Calculated properties

Compound & Case & Theory & Remark & Result \\
\hline
TiN(111) where the next N layer is entirely NH & reaction N-TiCl3* + H → N-TiCl2* + HCl (ligand's removal by a hydrogen atom; following N-H* + TiCl4 → N-TiCl3* + HCl; the grafted Ti is bonded to one N and two NH of the surface), 0.93 nm² supercell & r²SCAN+rVV10 & - & ΔZPE‡ (transition state minus adsorbed state) 0.00 eV; ΔZPE of the transition state relative to the separated reactants 0.04 eV; zero-point vibrational contribution to ΔE$_{ads}$ in the pre-reaction state 0.05 eV; ΔZPE of reaction (separated reactants → separated products) 0.17 eV \\
amorphous SiO2 with 4.1 OH per nm² & reaction O-H* + O-B(OiPr)2* → (O)2B(OiPr)* + iPrOH (later ligand exchange; following O-H* + B(OiPr)3 → O-B(OiPr)2* + iPrOH; the grafted B is bonded to one O of the surface), 1.45 nm² cell & r²SCAN+rVV10 & one patch of a glass that a learned potential made & zero-point correction to the reaction barrier -0.16 eV; zero-point correction to ΔE$_{rxn}$ to the separated products -0.07 eV \\
β-Si$_{3}$N$_{4}$(0001) slab capped with 6.0 NH$_{2}$/nm² and 6.0 NH/nm² & etch step (*N)SiF3 + HCl(g) + NH3(g) → *NH + NH3(g) + SiClF3(g) (HCl breaking the last Si-N back bond, with NH3 as the proton's relay; once the site has reacted with 2 HF), cell area 1.50 nm² & r²SCAN+rVV10 & a proton is already shared or passed in the adsorbed state & ΔZPE‡ (relative to the adsorbed state) -0.03 eV; ΔE$_{ZPE}$ (coadsorption of both molecules, before reaction) 0.26 eV \\
clean Ge(111)-2×2 with adatoms & reaction AlCl3(g) → AlCl2* + Cl* (dissociative adsorption; AlCl2 goes to the Ge rest atom and Cl to the Ge adatom) at an adatom and the nearest rest atom (bare Ge and bare Ge), 1.66 nm² cell & r²SCAN+rVV10 & the saddle may be that of another motion & ΔZPE‡ (transition state minus adsorbed state) 0.00 eV; ΔZPE of the transition state relative to the separated reactants 0.02 eV \\
otherwise unpassivated AlAs(110) surface & reaction C2H5* + H* → C2H6(g) (recombinative desorption) at two bonded surface atoms (Al-C2H5 and As-H), 1.36 nm² supercell & r²SCAN+rVV10 & - & E$_{ZPE}$(TS) − E$_{ZPE}$(initial state) -0.06 eV; change in the reaction energy on including ZPE, with the products fully separated 0.07 eV \\
H-terminated Si(111) (one H per surface Si atom) & etch step (*Si)GeI3 + H2O(g) → *SiH + GeI3(OH)(g) (H2O breaking the last Ge-Si back bond), cell area 1.15 nm² & r²SCAN+rVV10 & a structure isn't fully relaxed & ΔZPE‡ (relative to the adsorbed state) -0.04 eV; ZPE(TS) − ZPE(separated reactants) 0.00 eV \\